First-principles data

- Cu4Al3 [C2/m]: optPBE-vdW (remark: doubtful: it includes the strain energy of another functional's geometry) formation energy -0.13 eV/atom
- CuW3 [Immm]: MS0 (remark: doubtful: it includes the strain energy of another functional's geometry) formation energy 0.35 eV/atom